## Pd3AuB in C2/m
DFT (r2SCAN) results
mean Bader basin volume (Pd): 15.2 Å³
mean Bader basin volume (Au): 18.8 Å³
mean Bader basin volume (B): 6.8 Å³

## RaBeCl4 in Pnna
r2SCAN+rVV10 results
mean Bader basin volume (Ra): 30.6 Å³
mean Bader basin volume (Be): 1.8 Å³
mean Bader basin volume (Cl): 32.7 Å³

## La2MnRh2 in Immm
DFT (r2SCAN) results
plasma frequency: 2.90 eV
rms Fermi velocity: 3.13 ×10⁵ m/s
resistivity times mean free path: 20.3 ×10⁻¹⁶ Ω m²
lowest plasma frequency: 2.49 eV
highest plasma frequency: 3.34 eV
resistivity times mean free path along best axis: 15.9 ×10⁻¹⁶ Ω m²

## BaAuIn5 in P4/mmm
DFT (r2SCAN) results
colour CIELAB (L*): 87
colour CIELAB (a*): 1
colour CIELAB (b*): 1
colour CIELAB (C*): 2